Calculated properties

amorphous indium zinc oxide with an atomic In:Zn ratio of 1:1, O atom (bonded to 1 In and 3 Zn; 3.92 Å from the defect) at an O vacancy with one H 4.6 Å away (charge -1; as H on metal; the missing O was bonded to 3 In and 1 Zn; the metals nearest to the vacant site are In at 1.7 Å, In at 2.3 Å, In at 2.5 Å, In at 2.5 Å and Zn at 3.5 Å) | r²SCAN (remark: such values missed their lab check; a learned potential made the glass; it may ionize in a larger cell; metals trap two of the electrons, and in HSE06 such forms are almost never as stable as charge +1; the sign means little, as η is near 1) | ¹⁷O C_Q -2.48 MHz | EFG asymmetry parameter η 0.93